r2SCAN gives ordered Na0.5Li2.5Sn2 in No. 160 a DOS at E_F with SOC of 0.24 per eV per atom.